Simulation summary

formula & space group & system & expt. & method & remark & result \\
\hline
AlGa$_3$Sb$_2$Bi$_2$ & Fmm2 & - & - & HSE & - & density of states within about 0.4 eV of the Fermi level 0.029 states/eV per atom; highest zone-centre vibration of the computed cell 300.3 cm⁻¹; energy of mixing from Ga2SbBi and Al2SbBi in the P-4m2 structure 3.015 meV/atom \\
Mg$_3$Be$_2$CdTe$_6$ & Cm & - & - & DFT-LDA & doubtful: it includes the strain energy of another functional's geometry & energy of mixing from Be5CdTe6 and Mg5CdTe6 in the P31m structure 37.73 meV/atom \\
In2Al3N5 & R3m & +2% biaxial strain in the (0001) plane & - & vdW-DF-cx & - & calculated smallest direct gap 1.004 eV \\
full-Heusler TiRu$_2$Ge & - & +5.4% shear strain between [110] and [001] & - & GGA-PBEsol & - & density of states within about 0.2 eV of the Fermi level 0.051 states/eV per atom; energy relative to the unstrained cell 14.98 meV/atom; shear stress 6.546 GPa \\
SrBiAsO$_6$ & P312 & - & - & DSH & - & calculated band gap 4.9 eV \\
TiRhCuGa & F$\bar{4}$3m & -2.4% biaxial strain in the (111) plane & - & GGA-PBEsol & - & volume 13 Å³ per atom \\
Mo$_8$CuAg & P$\bar{1}$ & - & - & GGA-PBEsol & - & energy of formation 0.3 eV per atom \\
ordered Ge$_{0.25}$Sn$_{0.625}$Si$_{0.125}$ & Cmm2 & - & - & GFN1-xTB (tight binding) & doubtful: it relaxed to a cell whose proportions differ from the given one's by over 8% & volume 30 Å³ per atom \\
MgFePt$_2$ & P4/mmm & +1% biaxial strain in the (001) plane, other dimensions held & - & GGA-PBEsol & - & lowest optical phonon at the zone centre (negative if imaginary) 80.89 cm⁻¹ \\
BeHgZnTe3 & Imm2 & - & - & DFT-LDA & - & energy of formation -0.3 eV per atom \\
TiTa$_2$C$_2$ & Immm & - & - & HSE & - & elastic Debye temperature 483.0 K \\
WNbS$_2$Se$_2$ & P$\bar{6}$m2 & on the lattice of WVS2Se2 & - & rVV10 & - & density of states within about 0.2 eV of the Fermi level 0.537 states/eV per atom \\
HfTi$_2$MoN$_4$ & P3m1 & - & - & mBEEF & - & energy of formation -1.3 eV per atom \\
2H-tungsten disulphide & - & +1.5% biaxial strain in the (0001) plane & - & r²SCAN+D3(BJ) & - & energy relative to the unstrained cell 7.522 meV/atom; mean in-plane stress, positive in tension 4.461 GPa \\
SrCaMgTe$_3$ & C2/c & - & - & PBEsol+D3(BJ) & - & energy of formation -1.5 eV per atom \\
chalcopyrite ZnSnN2 & I-42d & +1% biaxial strain in the (001) plane & - & BLYP & - & calculated band gap 0.2 eV \\
MgTaIr2 & Fm-3m & - & - & r²SCAN & - & density of states within about 0.2 eV of the Fermi level 0.887 states/eV per atom; mean Fermi velocity 3.285 10⁵ m/s; Drude plasma energy (mean over directions) 4.594 eV; resistivity times mean free path, ρλ (mean over directions) 9.277 10⁻¹⁶ Ω m² \\
calcium tungsten oxide & P2/c & -1.6% biaxial strain in the (100) plane & unstrained CaWO4 (I41/a): static permittivity 10 (ceramic, microwave frequency) & r²SCAN & - & static permittivity 13 \\
Ti$_2$NiPt & P4mm & - & - & HSE & without LO-TO splitting & top optical phonon 273 cm⁻¹ \\
polar orthorhombic zirconium oxide & - & +2.4% shear strain between [001] and [010] & ZrO2 (phase not stated): static permittivity 25 (gate dielectric) & GGA-PBEsol & - & static permittivity 26 \\
ordered Mg$_{0.25}$Zn$_{0.75}$S & P3m1 & - & - & DFT-LDA & - & volume 20 Å³ per atom \\
zinc-blende boron phosphide & - & +2% uniaxial strain along [110] & unstrained BP (F-43m): electronic permittivity 7.8 (300 K), refractive index 3.34 (at 458 nm, 298 K, Brewster angle) & r²SCAN+D3(BJ)-ATM & - & lowest optical phonon at the zone centre (negative if imaginary) 799.6 cm⁻¹; mean electronic relative permittivity 8.759; long-wavelength refractive index (mean over directions) 2.959 \\
K4SnGeSe2Te2 & Pm & - & - & PET-MAD-S 1.6 (machine-learned potential) & - & volume 38 Å³ per atom \\
MgZn$_2$SbAs & C2/m & - & - & SevenNet-0 (machine-learned potential) & doubtful: the cell and its end members may not have kept one structure & energy of mixing from MgZn2As2 and MgZn2Sb2 in the P-3m1 structure 16.50 meV/atom \\